Simulation summary

At the PET-OMat-S (machine-learned potential) level, AuClLi2 in Fm-3m shows a formation energy of -0.9 eV per atom. According to r²SCAN, Pb2SSe2Sn2Te in Cm has a theoretical smallest direct gap of 0.471 eV. At the GGA-PBEsol level, Na2ZnSiSe4 in I-4 shows a formation energy of -0.8 eV per atom. As measured, Mn3Si (Heusler type, Fm-3m) has an ordered moment of 2 μB (for Mn, Mn I site, approximate). At the DFT-LDA level, trimanganese silicide in Pm-3n shows a density of states within about 0.2 eV of the Fermi level of 1.536 states/eV per atom, a spin polarisation near the Fermi level of 19.82 % and a largest spin moment on one atom of 0.342 μB. According to LAK, Ba3BeN2Se in P4/mmm has a mean electron effective mass of 0.45 electron masses. At the PET-OMat-S (machine-learned potential) level, Ag2Cd2In2Se5Te in P1 shows a formation energy of -0.5 eV per atom. According to HSE, Ba4Br3H4I in I4mm has a theoretical band gap of 4.1 eV. In experiments on BeTe (F-43m), the band gap is 2.8 eV (indirect). At the r2SCAN+D3(BJ) level, BeTe in R-3m shows a theoretical band gap of 2.2 eV. At the HSE level, Rh4Ti in I4/mmm (remark: without LO-TO splitting) shows a highest zone-center phonon frequency of 258 cm⁻¹. In experiments on MnNi2Sb (Fm-3m), the saturation moment per atom is 0.88 μB (L2_1). At the OFR2 level, Heusler MnNi2Sb in Fm-3m shows a net magnetic moment of 1.0 μB per atom. According to MACE-MPA-0 (machine-learned potential), AgCuGa4 in P4/mmm (remark: without LO-TO splitting) has a highest zone-center phonon frequency of 182 cm⁻¹. According to PET-MAD-S 1.6 (machine-learned potential), Cs2SrSn2SeS3 in Cm has a transverse speed of sound in a polycrystal of 1.567 km/s and an elastic Debye temperature of 161.6 K. At the r2SCAN-L level, CuGeTi in P-62m shows a formation energy of -0.4 eV per atom. At the GGA-PBEsol level, BaNNbO2 in P4mm shows a volume of 14 Å³ per atom. According to r2SCAN+SOC, Cu2Ga in P-3m1 has a density of states within about 0.2 eV of the Fermi level of 0.211 states/eV per atom. According to r²SCAN, AgNaS2Zn in P3m1 (remark: doubtful: the gap is so narrow that the bands may be inverted) has a mean electron effective mass of 0.16 electron masses.